Calculations on the reaction O-H* + Si2H6 → O-SiH3* + SiH4 (first ligand exchange) on a-InGaZnO$_{4}$ surface with an areal OH density of 6.9 × 10¹⁴ cm⁻² (1.16 nm² surface cell) with r²SCAN+rVV10 (remark: one patch of a glass that a learned potential made) yield a saddle-point distance R(H···Si) of the bond formed in the reaction of 2.33 Å, a saddle-point distance R(Si···O) of the bond formed in the reaction of 1.72 Å, a saddle-point distance R(O···H) of the bond broken in the reaction of 1.02 Å and a Si-Si distance at the transition state (a bond that the reaction breaks) of 3.07 Å.